First-principles data

At the HSE06-D3(BJ)//r2SCAN+rVV10 level, the reaction C2H5O* + H2 → EtOH + H* at a full inhibitor layer of ethanol (bound by EtOH + OH* → C2H5O* + H2O; 5.4 per nm²) on amorphous Al2O3 surface with an OH density of 7.2 nm⁻² (slab cell with a surface area of 1.11 nm²) (remark: r2SCAN+rVV10 missed its lab check on layers' densities and losses; one patch of a glass that a learned potential made; the reference surface relaxed to a lower form; the slab has a lower form) shows an E_a from the adsorbed state of 1.50 eV, an E_TS relative to the separated reactants of 1.42 eV, an adsorbed-product state energy with respect to the isolated reactants of 1.29 eV, a reaction energy between isolated reactants and isolated products of 1.91 eV and an energy required to desorb the gaseous product of 0.62 eV. At the HSE06-D3(BJ)//r2SCAN+rVV10 level, the reaction SiH2* → Si* + H2(g) (elimination from an adsorbed fragment; the group's H leaves with one of its own H atoms) bridging the two atoms of one dimer (Si and Si) on otherwise clean Si(001)-2×1 (2.36 nm² cell) (remark: not checked against measurements; a higher saddle may lie on the way) shows a ΔE‡ of 1.72 eV, a reverse activation energy from the adsorbed products of 0.06 eV and an overall energy barrier including desorption (largest rise from any state to a later one) of 1.73 eV. At the HSE06-D3(BJ)//r2SCAN+rVV10 with a CCSD(T) cluster correction level, the etch step (*N)2(*NH)Si(OH) + HF(g) + H2O(g) → (*N)2SiF(OH)···*NH2 + H2O(g) (HF adding across the Si-N back bond (to *NH), with H2O as the proton's relay) on β-Si3N4(0001) (NH2: 6.0 nm⁻², NH: 6.0 nm⁻²) (1.50 nm² slab model) (remark: r2SCAN+rVV10 missed its lab check on barriers) shows an energy barrier from the adsorbed reactants to the transition state of 1.48 eV, a TS energy relative to isolated reactants of 0.37 eV and an activation energy E_a of the reverse reaction from an intermediate of 0.80 eV. According to ωB97M-V//r2SCAN+rVV10, the reaction PhPO3H2 → C6H6O3P* + H* (by O-H scission, opening one of the surface's Si-O bonds; PhPO3H2 = phenylphosphonic acid) on amorphous SiO2 surface with an OH density of 4.1 nm⁻² (slab cell with a surface area of 1.45 nm²) (remark: r2SCAN+rVV10 missed its lab check on barriers; one patch of a glass that a learned potential made; the slab has a lower form) has an E_a from the adsorbed state of 1.36 eV and an E_TS relative to the separated reactants of -0.34 eV. At the r2SCAN+rVV10 level, the reaction Ge-S + HF → Ge-F + H-S of one molecule with one Ge-S bond in GeS2 with an amorphous structure (single 2.25 Å bond picked for low TS energy, attacked Ge 4-fold coordinated by S, leaving S 2-fold coordinated by Ge, bond angle at that S 104°) (remark: barely checked against measurements; a learned potential made the glass; other bonds change too; probably about 0.2 eV too low, to judge by coupled cluster on molecules; the highest of 2 saddles; a higher saddle may lie on the way) shows an activation energy E_a from the lowest-energy pre-reaction state at the bond of 0.18 eV. At the HSE06-D3(BJ)//r2SCAN+rVV10 with a CCSD(T) cluster correction level, the etch step (*Ge)SiHF2 + H2O(g) → *GeH + SiHF2(OH)(g) (H2O breaking the last Si-Ge back bond) on Ge(111), with one H on each top Ge atom (1.25 nm² cell) (remark: r2SCAN+rVV10 missed its lab check on barriers) shows an energy barrier from the adsorbed reactants to the transition state of 1.24 eV, a TS energy relative to isolated reactants of 1.06 eV, a reverse activation energy relative to the adsorbed products of 2.14 eV and an overall energy barrier (largest increase from any state to a subsequent one, including desorption) of 1.24 eV. According to rev-vdW-DF2//r2SCAN+rVV10, the reaction PH3(g) → PH2* + H* (dissociative adsorption) at the two atoms of one dimer (bare Si and bare Si) on clean Si(001)-2×1, with one Ge atom in the nearest like top site that isn't bonded to the site (2.36 nm² cell) (remark: r2SCAN+rVV10 missed its lab check on barriers; the adsorbed state is at another site) has an activation barrier from the adsorbed state of 0.77 eV. At the r2SCAN+rVV10 level, the reaction MoCl5 → MoCl4* + Cl* at a full inhibitor layer of thiophene (bound by thiophene → C4H3S* + ½ H2; 3.9 per nm²), less one molecule per cell, on bare TiN(100) (1.78 nm² cell) (remark: not checked against measurements) shows an E_a from the adsorbed state of 0.26 eV. According to rev-vdW-DF2//r2SCAN+rVV10, the reaction Hf(NEtMe)4 → HfC12H32N4(H)* (in which the surface's O-H bond parts, with what it took from the surface in brackets; Hf(NEtMe)4 = tetrakis(ethylmethylamido)hafnium) at a full inhibitor layer of acetylacetone (enol) (bound by Hacac + OH* → C5H7O2* + H2O; 3.3 per nm²), less one molecule per cell, on amorphous HfO2 surface with an OH density of 6.7 nm⁻² (slab cell with a surface area of 1.19 nm²) (remark: not checked against measurements; crowded by its periodic images; one patch of a glass that a learned potential made) has an E_a from the adsorbed state of 1.13 eV.